Relaxed structures from a DFT study of these cases:
- an S vacancy with added Cl near the interface of amorphous HfO2 on monolayer WS2
- an S vacancy near the interface of amorphous HfO2 on monolayer WS2

They can include metastable forms and reference structures, such as a clean host or a free molecule. Learned potentials proposed many of the starting structures, and made any amorphous part.

A periodic cell (ClH8Hf46O96S31W16, net moment 1 μB), relaxed in r2SCAN+rVV10:
198
Lattice="12.6808 0 0 0 10.9819 0 0 0 19.6542" pbc="T T T"
S 7.797 1.391 1.435
S 1.467 1.379 1.537
S 10.979 1.39 1.496
S 6.147 4.125 1.525
S 9.37 4.109 1.491
S 12.568 4.117 1.509
S 1.461 6.878 1.517
S 7.761 6.854 1.481
S 10.966 6.853 1.464
S 6.194 9.591 1.485
S 9.384 9.63 1.48
S 12.572 9.627 1.477
S 3.035 9.659 1.538
S 4.594 1.395 1.589
S 3.04 4.129 1.571
S 4.584 6.898 1.561
W 6.259 0.442 2.983
W 9.365 0.481 3.027
W 7.766 3.203 3.042
W 9.363 5.954 3.031
W 7.781 8.69 3.035
W 10.977 8.693 3.017
W 3.003 0.476 3.139
W 12.537 0.458 3.071
W 1.444 3.209 3.116
W 4.601 3.231 3.143
W 10.961 3.217 3.064
W 3.021 5.971 3.118
W 6.193 5.963 3.083
W 12.544 5.957 3.059
W 1.448 8.708 3.075
W 4.616 8.732 3.102
S 7.766 1.379 4.602
S 10.918 1.377 4.617
S 9.355 4.13 4.605
S 12.522 4.145 4.644
S 7.799 6.881 4.615
S 10.934 6.871 4.584
S 6.228 9.65 4.626
S 9.383 9.601 4.553
S 12.53 9.597 4.609
S 1.382 1.371 4.665
S 6.227 4.143 4.651
S 3.013 4.159 4.696
S 1.422 6.884 4.653
S 4.628 6.894 4.665
S 3.015 9.608 4.672
Cl 4.462 1.473 4.894
H 8.976 10.096 6.692
H 11.197 7.439 7.014
H 8.967 3.411 7.168
O 2.438 2.044 7.257
O 12.007 2.575 7.349
O 11.843 10.654 7.277
H 6.245 5.433 7.425
O 12.082 7.514 7.392
O 9.093 10.781 7.36
Hf 10.669 1.193 7.558
O 1.54 4.762 7.626
O 6.662 6.303 7.551
O 3.59 6.619 7.631
O 5.276 3.873 7.786
O 4.256 9.791 7.836
O 8.89 2.814 7.933
O 1.857 9.776 7.984
Hf 3.045 0.52 8.347
O 5.118 1.093 8.266
Hf 3.543 4.726 8.277
Hf 0.984 2.855 8.366
O 10.966 4.982 8.363
Hf 12.603 9.289 8.43
O 7.513 8.967 8.492
Hf 0.056 5.822 8.586
Hf 6.54 2.594 8.67
Hf 3.209 8.212 8.653
Hf 5.929 10.204 8.861
O 1.252 7.509 9.08
O 7.447 0.678 9.26
O 0.982 1.11 9.319
Hf 7.149 7.03 9.271
O 9.064 6.431 9.437
O 10.651 8.846 9.428
Hf 9.044 10.054 9.42
O 10.415 0.72 9.455
O 2.934 3.198 9.596
O 7.417 4.414 9.57
Hf 9.553 4.399 9.628
O 5.245 8.076 9.588
O 0.553 4.262 9.931
O 3.648 5.562 10.159
O 3.116 0.187 10.345
O 0.396 9.698 10.383
O 5.895 2.544 10.534
O 12.133 6.546 10.462
O 11.073 3.192 10.597
O 3.011 8.29 10.789
O 5.738 10.57 10.794
O 8.388 8.538 10.866
O 8.505 2.659 11.02
Hf 10.158 7.352 10.96
O 6.454 6.228 11.114
Hf 1.115 0.524 11.215
Hf 0.833 7.927 11.2
Hf 10.258 1.57 11.338
Hf 4.569 6.962 11.324
O 8.823 10.93 11.329
Hf 7.05 1.07 11.442
Hf 2.879 4.006 11.45
O 10.199 5.337 11.4
Hf 6.792 4.168 11.571
Hf 12.144 4.678 11.657
Hf 3.987 10.182 11.877
O 1.464 5.454 11.98
O 1.738 2.311 12.108
O 11.586 8.264 12.15
O 11.991 0.763 12.223
O 4.827 4.276 12.285
O 5.199 8.601 12.503
O 2.026 10.247 12.515
Hf 8.21 9.299 12.78
O 8.147 4.686 13.05
O 9.231 7.397 13.008
O 4.493 0.63 13.068
O 6.806 2.445 13.054
O 1.462 7.894 13.06
O 3.712 6.564 13.168
O 7.09 10.885 13.2
O 9.757 1.704 13.318
O 12.258 3.586 13.389
O 9.905 9.836 13.543
O 2.738 4.036 13.694
O 12.146 6.157 13.667
Hf 1.748 6.082 14.012
Hf 11.012 7.947 14.082
Hf 11.13 0.368 14.165
Hf 1.286 2.605 14.162
O 5.979 5.965 14.212
Hf 8.49 3.028 14.303
Hf 8.013 6.294 14.411
Hf 4.991 7.764 14.357
O 7.149 8.326 14.417
Hf 1.565 9.461 14.407
Hf 5.854 0.9 14.469
Hf 4.597 4.479 14.459
O 12.206 9.593 14.58
O 1.674 0.555 14.69
O 3.52 9.11 14.857
O 4.746 2.517 15.151
Hf 11.522 4.79 15.191
O 9.953 6.179 15.152
O 0.9 4.574 15.344
O 12.4 1.773 15.372
O 1.337 7.542 15.405
O 10.142 3.281 15.483
O 7.769 4.538 15.53
O 3.395 5.829 15.498
O 7.48 1.803 15.56
O 5.672 10.305 15.685
O 10.136 0.552 15.838
O 9.87 8.725 15.902
O 2.228 2.61 16.131
O 11.943 6.574 16.417
O 5.208 7.806 16.388
O 7.812 6.937 16.493
O 5.25 4.513 16.621
Hf 7.049 8.903 16.612
Hf 1.243 0.736 16.739
O 1.605 9.684 16.668
Hf 3.861 9.524 16.869
Hf 11.18 2.105 17.062
Hf 4.197 2.48 17.118
Hf 10.124 7.123 17.126
O 11.786 4.107 17.182
O 8.036 10.541 17.19
O 3.307 0.546 17.318
Hf 1.188 4.001 17.315
Hf 7.162 5.082 17.348
Hf 0.785 7.744 17.267
O 12.029 0.137 17.432
Hf 10.213 10.194 17.384
Hf 7.707 1.571 17.531
Hf 3.768 6.005 17.466
O 3.031 7.928 17.829
O 5.761 1.588 17.947
O 1.584 5.942 17.871
O 0.508 2.23 18.037
O 11.552 8.475 17.959
O 3.21 4.017 18.075
O 9.708 1.291 18.221
O 7.793 3.453 18.169
O 9.132 5.671 18.25
O 5.612 9.455 18.16
O 8.889 8.513 18.268
O 5.638 6.106 18.535
H 5.806 10.327 18.538
H 9.508 4.881 18.656
H 5.797 6.914 19.038
H 8.76 8.335 19.205

A periodic cell (ClH8Hf46O96S31W16, charge +1), relaxed in r2SCAN+rVV10:
198
Lattice="12.6808 0 0 0 10.9819 0 0 0 19.6542" pbc="T T T"
S 1.346 1.435 1.525
S 7.652 1.436 1.507
S 10.854 1.446 1.521
S 6.062 4.193 1.517
S 9.261 4.166 1.511
S 12.45 4.171 1.516
S 1.349 6.932 1.509
S 7.66 6.934 1.492
S 10.853 6.913 1.473
S 4.486 6.962 1.546
S 2.925 9.708 1.522
S 6.084 9.709 1.537
S 9.262 9.702 1.502
S 12.452 9.687 1.478
S 4.491 1.454 1.583
S 2.929 4.194 1.551
W 9.255 6.017 3.045
W 10.865 8.752 3.027
W 2.889 0.523 3.111
W 6.104 0.527 3.104
W 9.253 0.536 3.069
W 12.433 0.514 3.078
W 1.344 3.263 3.108
W 4.505 3.307 3.111
W 7.661 3.272 3.07
W 10.853 3.275 3.085
W 2.919 6.03 3.107
W 6.088 6.032 3.081
W 12.437 6.015 3.062
W 1.339 8.762 3.067
W 4.505 8.789 3.103
W 7.671 8.762 3.063
S 10.831 1.433 4.639
S 9.254 4.2 4.63
S 12.429 4.202 4.65
S 1.323 6.94 4.648
S 7.688 6.939 4.625
S 10.834 6.93 4.595
S 12.428 9.65 4.61
S 9.281 9.651 4.581
S 1.298 1.427 4.662
Cl 4.5 1.451 4.749
S 7.685 1.454 4.652
S 2.92 4.206 4.681
S 6.106 4.215 4.651
S 4.516 6.951 4.662
S 2.901 9.67 4.664
S 6.111 9.673 4.665
H 9.049 10.09 6.723
H 11.17 7.406 7.106
O 2.484 1.999 7.207
H 9.035 3.402 7.189
O 12.065 2.556 7.321
O 11.87 10.636 7.273
H 6.292 5.408 7.448
O 12.089 7.489 7.389
O 9.13 10.797 7.371
O 6.705 6.286 7.548
Hf 10.719 1.187 7.599
O 1.591 4.747 7.61
O 3.631 6.61 7.617
O 5.317 3.855 7.774
O 4.294 9.772 7.824
O 8.949 2.788 7.938
O 1.891 9.754 7.969
O 5.159 1.072 8.25
Hf 3.082 0.494 8.339
Hf 1.044 2.836 8.342
Hf 3.593 4.721 8.28
O 10.997 4.962 8.355
Hf 12.633 9.264 8.426
O 7.554 8.959 8.486
Hf 0.093 5.795 8.583
Hf 6.577 2.574 8.678
Hf 3.243 8.197 8.65
Hf 5.964 10.186 8.865
O 1.285 7.49 9.064
O 7.483 0.664 9.267
O 1.03 1.095 9.302
Hf 7.19 7.022 9.272
O 9.101 6.414 9.438
O 10.684 8.826 9.422
Hf 9.081 10.041 9.434
O 10.471 0.692 9.483
O 2.972 3.177 9.572
O 7.456 4.388 9.566
Hf 9.591 4.383 9.633
O 5.283 8.065 9.585
O 0.584 4.234 9.91
O 3.691 5.54 10.156
O 3.153 0.162 10.337
O 0.431 9.68 10.373
O 5.925 2.527 10.536
O 12.173 6.524 10.457
O 11.107 3.172 10.595
O 3.045 8.267 10.782
O 5.773 10.555 10.796
O 8.424 8.522 10.866
O 8.539 2.642 11.031
Hf 10.197 7.333 10.962
O 6.491 6.21 11.107
Hf 1.147 0.506 11.206
Hf 0.87 7.91 11.194
Hf 4.606 6.946 11.324
O 8.858 10.915 11.339
Hf 10.293 1.558 11.357
Hf 2.922 3.976 11.444
O 10.24 5.319 11.401
Hf 7.083 1.054 11.45
Hf 6.831 4.151 11.572
Hf 12.186 4.654 11.652
Hf 4.022 10.166 11.878
O 1.507 5.423 11.969
O 1.776 2.291 12.097
O 11.625 8.246 12.148
O 12.031 0.745 12.231
O 4.865 4.26 12.283
O 5.232 8.583 12.502
O 2.057 10.229 12.507
Hf 8.249 9.282 12.783
O 9.268 7.379 13.009
O 4.527 0.616 13.067
O 6.839 2.429 13.06
O 8.182 4.67 13.055
O 1.499 7.872 13.053
O 3.75 6.544 13.168
O 7.123 10.865 13.205
O 9.794 1.683 13.333
O 12.295 3.562 13.384
O 9.944 9.816 13.55
O 2.778 4.01 13.688
O 12.185 6.134 13.658
Hf 1.786 6.059 14.005
Hf 11.054 7.925 14.081
Hf 11.171 0.346 14.172
Hf 1.324 2.582 14.157
O 6.016 5.945 14.217
Hf 8.527 3.013 14.306
Hf 8.05 6.277 14.415
Hf 5.027 7.744 14.356
O 7.184 8.31 14.418
Hf 1.604 9.44 14.402
Hf 5.888 0.883 14.469
Hf 4.635 4.457 14.456
O 12.245 9.569 14.588
O 1.71 0.534 14.69
O 3.562 9.099 14.855
O 4.787 2.501 15.158
Hf 11.561 4.77 15.183
O 9.989 6.16 15.153
O 0.937 4.551 15.336
O 12.439 1.754 15.377
O 1.389 7.52 15.398
O 10.178 3.264 15.489
O 7.809 4.522 15.541
O 3.431 5.8 15.498
O 7.516 1.785 15.56
O 5.711 10.296 15.7
O 10.175 0.533 15.848
O 9.903 8.71 15.912
O 2.268 2.589 16.131
O 11.984 6.565 16.398
O 5.246 7.789 16.387
O 7.848 6.925 16.503
O 5.287 4.497 16.636
Hf 7.089 8.892 16.605
Hf 1.28 0.716 16.739
O 1.645 9.665 16.666
Hf 3.898 9.504 16.868
Hf 11.217 2.091 17.064
Hf 4.234 2.458 17.123
Hf 10.166 7.102 17.123
O 11.825 4.096 17.181
O 8.074 10.522 17.218
O 3.342 0.527 17.33
Hf 1.227 3.983 17.307
Hf 0.827 7.725 17.258
O 12.067 0.122 17.447
Hf 7.191 5.07 17.352
Hf 10.255 10.174 17.388
Hf 7.744 1.56 17.525
Hf 3.804 5.983 17.464
O 3.072 7.91 17.836
O 1.622 5.921 17.875
O 5.8 1.566 17.96
O 0.548 2.217 18.043
O 11.603 8.449 17.964
O 3.248 3.993 18.088
O 9.739 1.291 18.232
O 7.81 3.442 18.191
O 5.657 9.422 18.175
O 9.172 5.657 18.262
O 8.954 8.493 18.291
H 5.857 10.303 18.528
H 9.552 4.844 18.614
O 5.667 6.118 18.554
H 5.824 6.993 18.932
H 8.826 8.268 19.217

A periodic cell (ClH8Hf46O96S31W16, charge +1), relaxed in HSE06+D3(BJ):
198
Lattice="12.6808 0 0 0 10.9819 0 0 0 19.6542" pbc="T T T"
S 1.279 1.427 1.53
S 7.593 1.43 1.525
S 10.787 1.441 1.537
S 2.865 4.186 1.549
S 6.003 4.187 1.527
S 9.198 4.164 1.526
S 12.382 4.166 1.524
S 1.281 6.925 1.513
S 7.6 6.93 1.508
S 10.787 6.91 1.493
S 4.427 6.954 1.547
S 2.858 9.701 1.524
S 6.023 9.702 1.543
S 9.194 9.695 1.525
S 12.382 9.683 1.491
S 4.43 1.446 1.584
W 10.8 8.749 3.034
W 2.826 0.517 3.1
W 6.039 0.519 3.099
W 9.19 0.53 3.075
W 12.37 0.51 3.076
W 1.279 3.258 3.096
W 4.44 3.299 3.099
W 7.598 3.267 3.071
W 10.789 3.271 3.085
W 2.854 6.023 3.09
W 6.025 6.025 3.075
W 9.191 6.013 3.05
W 12.374 6.009 3.059
W 1.273 8.757 3.058
W 4.439 8.782 3.091
W 7.604 8.755 3.066
S 1.24 1.425 4.641
S 7.619 1.448 4.638
S 10.773 1.43 4.624
S 6.037 4.208 4.631
S 9.19 4.193 4.618
S 12.371 4.197 4.63
S 1.264 6.934 4.622
S 4.447 6.944 4.636
S 7.62 6.932 4.614
S 10.774 6.925 4.587
S 9.213 9.645 4.575
S 12.369 9.647 4.595
S 2.836 9.662 4.637
S 6.04 9.665 4.646
Cl 4.434 1.446 4.713
S 2.853 4.202 4.65
H 9.064 10.105 6.712
H 11.204 7.41 7.056
O 2.481 1.997 7.205
H 9.043 3.405 7.173
O 12.067 2.557 7.322
O 11.871 10.642 7.267
O 12.108 7.499 7.367
O 9.139 10.799 7.369
H 6.304 5.417 7.472
Hf 10.725 1.192 7.597
O 1.6 4.755 7.619
O 6.731 6.284 7.56
O 3.628 6.615 7.643
O 5.321 3.872 7.797
O 4.293 9.787 7.83
O 8.965 2.797 7.921
O 1.891 9.765 7.96
Hf 3.077 0.502 8.338
O 5.161 1.081 8.251
Hf 1.049 2.847 8.335
Hf 3.597 4.731 8.307
O 10.993 4.995 8.345
Hf 12.634 9.272 8.417
O 7.553 8.977 8.495
Hf 0.094 5.807 8.581
Hf 3.237 8.215 8.643
Hf 6.576 2.583 8.688
Hf 5.964 10.206 8.864
O 1.276 7.511 9.061
O 7.484 0.67 9.27
O 1.051 1.111 9.305
Hf 7.197 7.045 9.274
O 10.69 8.826 9.414
Hf 9.09 10.046 9.431
O 10.47 0.696 9.478
O 9.094 6.416 9.451
O 2.958 3.196 9.585
O 7.482 4.359 9.577
Hf 9.607 4.394 9.625
O 5.288 8.074 9.579
O 0.547 4.239 9.883
O 3.713 5.523 10.189
O 3.159 0.162 10.338
O 0.433 9.697 10.362
O 5.938 2.528 10.546
O 12.196 6.531 10.463
O 11.096 3.177 10.602
O 3.05 8.268 10.762
O 5.778 10.555 10.794
O 8.445 8.526 10.868
Hf 10.212 7.334 10.956
O 8.541 2.629 11.057
O 6.485 6.202 11.087
Hf 1.162 0.513 11.204
Hf 0.874 7.936 11.189
Hf 4.613 6.966 11.31
O 8.866 10.913 11.336
Hf 10.297 1.558 11.358
O 10.26 5.329 11.39
Hf 7.092 1.052 11.454
Hf 2.965 3.963 11.475
Hf 6.852 4.145 11.581
Hf 12.2 4.652 11.646
Hf 4.035 10.182 11.882
O 1.522 5.377 11.976
O 1.802 2.283 12.109
O 11.637 8.247 12.139
O 12.042 0.755 12.223
O 4.899 4.225 12.315
O 5.216 8.584 12.505
O 2.067 10.222 12.497
Hf 8.273 9.285 12.784
O 9.283 7.386 13.01
O 1.526 7.859 13.038
O 4.554 0.628 13.06
O 6.865 2.42 13.071
O 8.195 4.672 13.067
O 3.774 6.521 13.154
O 7.134 10.856 13.199
O 9.815 1.685 13.334
O 12.318 3.568 13.382
O 9.963 9.817 13.549
O 2.803 4.003 13.7
O 12.205 6.139 13.668
Hf 1.8 6.052 13.995
Hf 11.068 7.933 14.071
Hf 11.193 0.348 14.163
Hf 1.339 2.582 14.157
O 6.039 5.946 14.224
Hf 8.552 3.016 14.31
Hf 5.032 7.729 14.349
Hf 8.072 6.282 14.426
O 7.194 8.308 14.412
Hf 1.62 9.431 14.394
Hf 5.912 0.893 14.462
Hf 4.656 4.459 14.463
O 12.267 9.574 14.556
O 1.719 0.524 14.686
O 3.577 9.091 14.85
O 4.811 2.5 15.169
Hf 11.585 4.774 15.188
O 10.019 6.178 15.156
O 0.959 4.541 15.334
O 12.46 1.749 15.37
O 1.38 7.517 15.384
O 10.204 3.27 15.479
O 7.839 4.534 15.549
O 3.454 5.815 15.49
O 7.539 1.786 15.562
O 5.723 10.304 15.693
O 10.204 0.53 15.842
O 9.974 8.704 15.911
O 2.285 2.576 16.128
O 12.012 6.516 16.447
O 5.254 7.801 16.38
O 7.863 6.947 16.513
O 5.304 4.506 16.634
Hf 7.076 8.906 16.589
Hf 1.303 0.708 16.732
O 1.669 9.656 16.655
Hf 3.904 9.493 16.861
Hf 11.243 2.078 17.055
Hf 4.253 2.44 17.126
Hf 10.207 7.107 17.134
O 11.853 4.065 17.177
O 8.096 10.505 17.212
O 3.356 0.519 17.33
Hf 1.246 3.967 17.303
Hf 0.857 7.706 17.256
O 12.089 0.121 17.444
Hf 7.214 5.075 17.355
Hf 10.286 10.171 17.377
Hf 7.766 1.551 17.525
Hf 3.819 5.967 17.461
O 3.082 7.898 17.828
O 1.66 5.901 17.875
O 5.821 1.555 17.961
O 0.577 2.202 18.036
O 11.662 8.44 17.959
O 3.27 3.976 18.078
O 9.757 1.283 18.219
O 7.818 3.436 18.178
O 5.662 9.441 18.166
O 9.193 5.652 18.255
O 9.049 8.507 18.316
H 5.847 10.333 18.488
H 9.568 4.839 18.6
O 5.676 6.108 18.558
H 5.832 6.967 18.957
H 8.964 8.328 19.251

A periodic cell (ClH8Hf46O96S31W16, charge +1), relaxed in HSE06+D3(BJ):
198
Lattice="12.6808 0 0 0 10.9819 0 0 0 19.6542" pbc="T T T"
S 0.584 1.339 1.538
S 10.092 1.336 1.542
S 5.332 4.096 1.537
S 8.494 4.085 1.528
S 11.683 4.074 1.53
S 0.591 6.826 1.527
S 6.904 6.848 1.526
S 10.096 6.825 1.503
S 2.174 9.589 1.54
S 8.514 9.611 1.542
S 11.694 9.586 1.506
S 3.739 1.335 1.552
S 6.902 1.347 1.573
S 2.166 4.079 1.563
S 3.73 6.849 1.565
S 5.313 9.599 1.557
W 2.153 0.429 3.108
W 5.304 0.422 3.106
W 8.517 0.43 3.086
W 11.683 0.417 3.086
W 0.577 3.162 3.103
W 3.758 3.17 3.105
W 6.913 3.204 3.082
W 10.086 3.177 3.087
W 2.162 5.917 3.103
W 5.329 5.93 3.092
W 8.501 5.929 3.062
W 11.68 5.915 3.068
W 0.583 8.658 3.073
W 3.743 8.669 3.112
W 6.912 8.677 3.082
W 10.112 8.657 3.052
S 0.558 1.331 4.648
S 10.092 1.345 4.632
S 5.336 4.109 4.644
S 8.507 4.115 4.628
S 11.671 4.101 4.634
S 0.571 6.832 4.636
S 6.926 6.848 4.628
S 10.086 6.831 4.6
S 8.528 9.552 4.595
S 11.686 9.557 4.612
S 3.731 1.345 4.663
Cl 6.915 1.354 4.704
S 2.167 4.085 4.656
S 3.748 6.833 4.654
S 2.146 9.57 4.651
S 5.334 9.573 4.66
H 8.346 10.113 6.724
H 10.402 7.441 7.084
O 1.691 2.043 7.222
H 8.266 3.443 7.181
O 11.275 2.584 7.328
O 11.069 10.657 7.262
O 11.312 7.53 7.377
O 8.335 10.839 7.35
H 5.512 5.453 7.478
Hf 9.94 1.216 7.604
O 0.806 4.788 7.624
O 5.945 6.317 7.564
O 2.84 6.646 7.649
O 4.535 3.909 7.808
O 3.509 9.82 7.833
O 8.168 2.816 7.91
O 1.104 9.8 7.96
Hf 2.294 0.539 8.334
O 4.377 1.115 8.267
Hf 0.256 2.879 8.345
Hf 2.805 4.76 8.308
O 10.204 5.021 8.35
Hf 11.851 9.303 8.42
O 6.768 9.008 8.5
Hf 11.985 5.839 8.585
Hf 2.451 8.249 8.643
Hf 5.785 2.617 8.695
Hf 5.177 10.237 8.868
O 0.488 7.545 9.061
O 6.702 0.701 9.271
O 0.255 1.14 9.308
Hf 6.41 7.077 9.278
O 9.899 8.86 9.416
Hf 8.299 10.079 9.437
O 9.686 0.723 9.484
O 8.308 6.449 9.457
O 2.167 3.23 9.593
O 6.698 4.391 9.583
Hf 8.821 4.427 9.637
O 4.502 8.108 9.583
O 12.44 4.275 9.892
O 2.926 5.555 10.191
O 2.371 0.194 10.336
O 12.327 9.728 10.366
O 11.409 6.566 10.466
O 5.152 2.56 10.554
O 10.31 3.209 10.609
O 2.262 8.3 10.762
O 4.995 10.588 10.798
O 7.658 8.56 10.873
Hf 9.426 7.37 10.959
O 7.758 2.66 11.06
O 5.698 6.235 11.09
Hf 0.378 0.545 11.206
Hf 0.089 7.968 11.192
Hf 3.825 6.998 11.312
O 8.081 10.945 11.34
Hf 9.513 1.588 11.363
O 9.474 5.363 11.395
Hf 6.308 1.085 11.459
Hf 2.179 3.997 11.48
Hf 6.064 4.178 11.586
Hf 11.415 4.688 11.654
Hf 3.249 10.216 11.881
O 0.736 5.412 11.98
O 1.017 2.315 12.114
O 10.852 8.28 12.143
O 11.258 0.786 12.227
O 4.113 4.258 12.318
O 4.427 8.617 12.508
O 1.283 10.255 12.5
Hf 7.489 9.319 12.79
O 8.498 7.419 13.013
O 0.739 7.893 13.043
O 3.77 0.66 13.061
O 6.08 2.453 13.074
O 7.411 4.704 13.066
O 2.987 6.554 13.156
O 6.35 10.89 13.203
O 9.031 1.715 13.337
O 11.532 3.599 13.386
O 9.18 9.85 13.552
O 2.017 4.037 13.704
O 11.419 6.169 13.668
Hf 1.016 6.085 13.999
Hf 10.284 7.965 14.074
Hf 10.41 0.38 14.167
Hf 0.554 2.614 14.161
O 5.253 5.978 14.224
Hf 7.767 3.048 14.311
Hf 7.286 6.314 14.426
Hf 4.247 7.762 14.352
O 6.409 8.341 14.414
Hf 0.836 9.464 14.398
Hf 5.126 0.924 14.466
Hf 3.871 4.492 14.466
O 11.482 9.604 14.563
O 0.933 0.556 14.691
O 2.792 9.123 14.856
O 4.024 2.531 15.17
Hf 10.8 4.805 15.189
O 9.232 6.207 15.156
O 0.174 4.575 15.338
O 11.674 1.782 15.374
O 0.597 7.551 15.387
O 9.418 3.302 15.483
O 7.052 4.564 15.546
O 2.671 5.85 15.492
O 6.754 1.818 15.561
O 4.94 10.335 15.697
O 9.418 0.563 15.845
O 9.182 8.736 15.91
O 1.499 2.608 16.131
O 11.224 6.556 16.44
O 4.471 7.834 16.384
O 7.078 6.973 16.51
O 4.52 4.536 16.634
Hf 6.295 8.935 16.595
Hf 0.517 0.74 16.736
O 0.883 9.688 16.66
Hf 3.121 9.526 16.866
Hf 10.458 2.111 17.059
Hf 3.467 2.474 17.127
Hf 9.416 7.137 17.132
O 11.066 4.101 17.18
O 7.312 10.542 17.21
O 2.572 0.552 17.332
Hf 0.46 4 17.307
Hf 0.068 7.74 17.257
O 11.303 0.151 17.446
Hf 6.43 5.103 17.355
Hf 9.499 10.202 17.378
Hf 6.983 1.584 17.523
Hf 3.034 6.001 17.462
O 2.298 7.929 17.831
O 0.87 5.936 17.872
O 5.04 1.594 17.961
O 12.469 2.234 18.039
O 10.864 8.472 17.962
O 2.483 4.013 18.076
O 8.974 1.313 18.225
O 7.044 3.467 18.178
O 4.878 9.476 18.171
O 8.408 5.686 18.262
O 8.238 8.535 18.305
H 5.064 10.365 18.497
H 8.785 4.871 18.6
O 4.897 6.133 18.555
H 5.054 6.986 18.967
H 8.138 8.348 19.237
